Computed values

compound, symmetry, case, functional, remark, result
Ca2Cu3O5, Immm, -, r2SCAN, -, magnetic moment per atom 0.00 μ_B/atom
ordered Sn0.25Ge0.75Te, R3m, at 300 K, r²SCAN+rVV10, -, median mean free path of heat-carrying phonons 10 nm; median speed of heat-carrying phonons 1.5 km s⁻¹; τ_median of heat-conducting phonons 7.3 ps
potassium triselenide, Cmc2_1, -, r²SCAN and r²SCAN+rVV10, -, largest linear electro-optic coefficient 40.9 pm/V; maximum electro-optic figure of merit n³r 722 pm/V; maximum n³r/ε with ε along the applied field 74.3 pm/V
Y4C3, I-43d, -, r2SCAN, without LO-TO splitting, highest phonon wavenumber at q = 0 (without LO–TO splitting) 527 cm^-1
ordered MgSe0.8S0.2, Immm, p-type carriers, HSE06 + spin-orbit coupling, -, Seebeck coefficient at 600 K and a carrier concentration of 1e+18 cm⁻³ 606 uV/K; Seebeck coefficient at 600 K and a carrier concentration of 1e+19 cm⁻³ 408 uV/K; Seebeck coefficient at 600 K and a carrier concentration of 1e+20 cm⁻³ 219 uV/K; Seebeck coefficient at 600 K and a carrier concentration of 1e+21 cm⁻³ 98 uV/K
CrSnO2, P6_3/mmc, at 600 K, r²SCAN+U, -, median mean free path of heat-carrying phonons 14 nm; median speed of heat-carrying phonons 4.4 km s⁻¹; τ_median of heat-conducting phonons 3.0 ps
orthorhombic copper zinc silicon sulfide, -, -, r2SCAN, -, largest linear electro-optic coefficient 1.47 pm/V; maximum electro-optic figure of merit n³r 26.9 pm/V; maximum n³r/ε with ε along the applied field 2.97 pm/V
SrZnAsF, P4/nmm, -, HSE06 + spin-orbit coupling, -, "thermopower S (undoped, T = 900 K) -256 uV/K"
copper selenophosphate, Pmn2_1, -, r2SCAN, -, specific isochoric heat capacity c_v at T = 298 K 0.348 J/g·K
MgBeTe2, Pmn2_1, -, HSE06, -, ion-clamped dielectric constant 5.89; RI 2.43; n_max − n_min 0.007; below-bandgap Fresnel reflectance 0.174; high-frequency polarizability α_∞ 16.3 Å³ per formula unit
ZrP2S6, P4_2/m, -, r²SCAN + spin-orbit coupling, -, 900 K intrinsic carrier concentration 1.6e+15 cm⁻³
BaCu2SiS4, I222, holes, HSE06 + spin-orbit coupling, -, Seebeck coefficient at 900 K and a carrier concentration of 1e+18 cm⁻³ 572 uV/K; Seebeck coefficient at 900 K and a carrier concentration of 1e+19 cm⁻³ 375 uV/K; Seebeck coefficient at 900 K and a carrier concentration of 1e+20 cm⁻³ 189 uV/K; Seebeck coefficient at 900 K and a carrier concentration of 1e+21 cm⁻³ 59 uV/K
LaNiO2(O2), P-1, at 600 K, r²SCAN+U, -, a-axis lattice thermal conductivity of a single 100 nm grain 3.0 W/(m K); κ_L ∥ b (within one 100 nm grain) 2.9 W/(m K); intragrain lattice thermal conductivity along c for a grain size of 100 nm 2.3 W/(m K)
layered perovskite potassium tetrafluoronickelate(II), -, at 300 K, r²SCAN+U, -, phonon frequency at which cumulative κ_lat reaches 50% of the total 63 cm^-1; phonon frequency at which cumulative κ_lat reaches 90% of the total 247 cm^-1
Cu2ZnO4, Fd-3m, -, r2SCAN, -, avg. on-site spring constant k of Cu 310 N/m; avg. on-site spring constant k of Zn 165 N/m; avg. on-site spring constant k of O 212 N/m
K2PdS2, Immm, -, r2SCAN, -, nearest-neighbour bond length d(Pd–S) 2.38 Å; nearest-neighbour bond length d(K–S) 3.25 Å